Simulation summary

Formula & Symmetry & System & Theory & Remark & Result \\
\hline
CuAu-I ordered InGaAs2 & P-4m2 & point defect H_i & r²SCAN+rVV10 with HSE06 band edges & further charges may be stable & (+/-) thermodynamic transition level above the valence band edge 0.68 eV; (+/-) thermodynamic transition level below the conduction band edge 0.02 eV \\
HfZrO4 & Pc & V_O-Ga_Hf complex, alloy with ordered site occupancy & PBE0 & - & (2+/+) thermodynamic transition level above the valence band edge 0.89 eV; (+/-) thermodynamic transition level above the valence band edge 4.11 eV; (-/2-) thermodynamic transition level above the valence band edge 5.51 eV; (2-/3-) thermodynamic transition level above the valence band edge 5.57 eV \\
scheelite-type CaSeO4 & - & point defect Li_i & r²SCAN with HSE06 band edges & further charges may be stable & (+/0) thermodynamic transition level above the valence band edge 4.29 eV; donor ionization energy (+/0) 1.48 eV \\
PdGeSeS2 & C2/m & N on Se's site & r²SCAN+rVV10 with HSE06 band edges & - & (+/0) thermodynamic transition level above the valence band edge 0.07 eV; donor ionization energy (+/0) 1.97 eV; acceptor ionization energy (0/-) 1.34 eV; (0/-) thermodynamic transition level below the conduction band edge 0.70 eV \\
molybdenite (MoS2) & P6_3/mmc & P_S-Nb_Mo complex & r2SCAN & - & acceptor ionization energy (0/-) 0.07 eV; (-/2-) thermodynamic transition level above the valence band edge 0.40 eV \\
YSc5N6 & C2/m & point defect Y_i & HSE06 & further charges may be stable & (3+/2+) thermodynamic transition level above the valence band edge 0.95 eV; (3+/2+) thermodynamic transition level below the conduction band edge 0.00 eV; (2+/+) thermodynamic transition level above the valence band edge 0.95 eV; (2+/+) thermodynamic transition level below the conduction band edge 0.00 eV; (+/0) thermodynamic transition level above the valence band edge 0.95 eV; donor ionization energy (+/0) 0.00 eV \\
AgAlSiSe4 & I-4 & point defect P_Si & HSE06 & - & (+/0) thermodynamic transition level above the valence band edge 1.70 eV; donor ionization energy (+/0) 1.24 eV; acceptor ionization energy (0/-) 1.89 eV; (0/-) thermodynamic transition level below the conduction band edge 1.05 eV \\
Bi3InO6 & R-3 & point defect H_i & DD-RSH-CAM & - & (+/-) thermodynamic transition level above the valence band edge 3.23 eV; (+/-) thermodynamic transition level below the conduction band edge 0.77 eV \\
high-temperature clinoenstatite (MgSiO3) & - & point defect F_O, Wyckoff position 8f (0.12, 0.25, 0.16) & HSE06 & - & (+/-) thermodynamic transition level above the valence band edge 5.57 eV; (+/-) thermodynamic transition level below the conduction band edge 1.01 eV \\
alpha-quartz SiO2 & P3_221 & H_i-Al_Si complex & r2SCAN & Al_Si–H_i(-2) is lower with its parts further apart & (0/2-) thermodynamic transition level above the valence band edge 5.62 eV \\
t-ZrO2 & - & point defect K_Zr & HSE06 & further charges may be stable & (-/3-) thermodynamic transition level above the valence band edge 1.35 eV; (-/3-) thermodynamic transition level below the conduction band edge 4.37 eV \\
AgI3O8 & Pnc2 & point defect V_O, 4c (0.08, 0.25, 0.41) & DD-RSH-CAM & further charges may be stable & (2+/0) thermodynamic transition level above the valence band edge 2.25 eV; (2+/0) thermodynamic transition level below the conduction band edge 3.01 eV \\
Ru3Al2Si3 & P-1 & point defect V_Ru, 2i position, fractional coordinates 0.37, 0.03, 0.23 & r²SCAN with HSE06 band edges & - & acceptor ionization energy (0/-) 0.00 eV; (0/-) thermodynamic transition level below the conduction band edge 0.60 eV; (-/2-) thermodynamic transition level above the valence band edge 0.01 eV; (-/2-) thermodynamic transition level below the conduction band edge 0.59 eV \\
InAl4Sb5 & Imm2 & Al vacancy, site 4d at 0 0.4 1.0 & r²SCAN+rVV10 with HSE06 band edges & further charges may be stable & (+/-) thermodynamic transition level above the valence band edge 0.57 eV; (+/-) thermodynamic transition level below the conduction band edge 1.03 eV; (-/2-) thermodynamic transition level above the valence band edge 0.65 eV; (-/2-) thermodynamic transition level below the conduction band edge 0.96 eV; (2-/3-) thermodynamic transition level above the valence band edge 0.69 eV; (2-/3-) thermodynamic transition level below the conduction band edge 0.91 eV \\
hexagonal La2O3 & - & Sr_La-Sr_La complex & HSE06 & the host may rearrange around Sr_La–Sr_La(+1); a lower state of Sr_La–Sr_La(+1) may be missing; the host may rearrange around Sr_La–Sr_La(0) & (+/0) thermodynamic transition level above the valence band edge 0.54 eV; donor ionization energy (+/0) 4.76 eV \\
brannerite-type MgV2O6 & C2/m & V vacancy & r²SCAN with HSE06 band edges & - & (3+/2+) thermodynamic transition level above the valence band edge 0.42 eV; (3+/2+) thermodynamic transition level below the conduction band edge 3.74 eV; (2+/+) thermodynamic transition level above the valence band edge 1.22 eV; (2+/+) thermodynamic transition level below the conduction band edge 2.93 eV; (+/0) thermodynamic transition level above the valence band edge 1.50 eV; donor ionization energy (+/0) 2.66 eV \\
SrZr(PO4)2 & P-1 & point defect Mn_Zr & HSE06 & further charges may be stable & acceptor ionization energy (0/-) 1.93 eV; (0/-) thermodynamic transition level below the conduction band edge 4.17 eV; (-/2-) thermodynamic transition level above the valence band edge 3.26 eV; (-/2-) thermodynamic transition level below the conduction band edge 2.83 eV \\
c-BN & - & Mg_B-Be_B complex & r2SCAN & - & acceptor ionization energy (0/-) 0.37 eV; (-/2-) thermodynamic transition level above the valence band edge 1.41 eV \\
cubic In2O3 & - & V_O-V_In complex & r2SCAN & the host may rearrange around v_In–v_O(+2) & (2+/-) thermodynamic transition level above the valence band edge 0.70 eV \\
CuScHfS4 & Imma & point defect V_Cu & r²SCAN with HSE06 band edges & - & acceptor ionization energy (0/-) 0.01 eV; (0/-) thermodynamic transition level below the conduction band edge 0.89 eV \\
Ag2SiO3 & P2_12_12_1 & point defect Cl_O, crystallographic site 4a located at 0.1, 0.94, 0.96 & HSE06 & - & (+/0) thermodynamic transition level above the valence band edge 1.93 eV; donor ionization energy (+/0) 0.09 eV \\
yttrium aluminum garnet (Y3Al5O12) & - & point defect Mo_Al, crystallographic site 16a located at 0, 0, 0 & HSE06 & - & (3+/2+) thermodynamic transition level above the valence band edge 1.50 eV; (3+/2+) thermodynamic transition level below the conduction band edge 4.81 eV; (2+/+) thermodynamic transition level above the valence band edge 2.45 eV; (2+/+) thermodynamic transition level below the conduction band edge 3.86 eV; (+/0) thermodynamic transition level above the valence band edge 3.50 eV; donor ionization energy (+/0) 2.80 eV \\
Na2Ba2UO2S4 & P-1 & point defect La_Ba & r²SCAN with HSE06 band edges & further charges may be stable & (+/0) thermodynamic transition level above the valence band edge 1.77 eV; donor ionization energy (+/0) 0.79 eV \\
hexagonal CdSe & - & point defect N_Se & r²SCAN+rVV10 with HSE06 band edges & further charges may be stable & acceptor ionization energy (0/-) 0.19 eV; (0/-) thermodynamic transition level below the conduction band edge 1.40 eV \\
Ca2ScSbO6 & P2_1/c & point defect Sc_Sb & HSE06 & - & (0/2-) thermodynamic transition level above the valence band edge 1.32 eV; (0/2-) thermodynamic transition level below the conduction band edge 4.46 eV \\
SnPO3F & P2_1/c & point defect Sn_i & DD-RSH-CAM & - & (4+/2+) thermodynamic transition level above the valence band edge 1.51 eV; (4+/2+) thermodynamic transition level below the conduction band edge 4.38 eV; (2+/0) thermodynamic transition level above the valence band edge 3.22 eV; (2+/0) thermodynamic transition level below the conduction band edge 2.67 eV; acceptor ionization energy (0/-) 3.93 eV; (0/-) thermodynamic transition level below the conduction band edge 1.95 eV \\
hexagonal GaTe & P6_3/mmc & point defect F_Te & DD-RSH-CAM & - & (+/0) thermodynamic transition level above the valence band edge 0.21 eV; donor ionization energy (+/0) 0.90 eV; acceptor ionization energy (0/-) 0.36 eV; (0/-) thermodynamic transition level below the conduction band edge 0.75 eV \\
Cu2ZnSiTeS3 & Cm & point defect Li_Zn & r²SCAN with HSE06 band edges & - & acceptor ionization energy (0/-) 0.11 eV; (0/-) thermodynamic transition level below the conduction band edge 1.74 eV \\
Mg2HfO4 & C2/m & point defect Hf_Mg & HSE06 & further charges may be stable & (2+/+) thermodynamic transition level above the valence band edge 4.81 eV; (2+/+) thermodynamic transition level below the conduction band edge 0.68 eV; (+/0) thermodynamic transition level above the valence band edge 4.92 eV; donor ionization energy (+/0) 0.56 eV \\
chalcopyrite CdSnAs2 & I-42d & point defect As_Sn & r²SCAN+rVV10 with HSE06 band edges & - & (+/0) thermodynamic transition level above the valence band edge 0.27 eV; donor ionization energy (+/0) 0.00 eV \\
gamma-TeO2 & - & point defect Sb_Te & HSE06 & further charges may be stable & (+/-) thermodynamic transition level above the valence band edge 1.17 eV; (+/-) thermodynamic transition level below the conduction band edge 3.08 eV \\
TiO2-II & Pbcn & O vacancy & r²SCAN with HSE06 band edges & further charges may be stable & (2+/+) thermodynamic transition level above the valence band edge 3.70 eV; (2+/+) thermodynamic transition level below the conduction band edge 0.49 eV \\